Na₄O₁₂SbTa₃ (P1̄) by DFT-PBE => ΔH_mix relative to NaTaO₃ (Pnma) and NaSbO₃ (Pnma) -6.935 meV per atom
Na₄O₁₂Sb₃Ta (P1̄) by SevenNet-0 (machine-learned potential) => ΔH_mix relative to NaTaO₃ (Pnma) and NaSbO₃ (Pnma) -8.189 meV per atom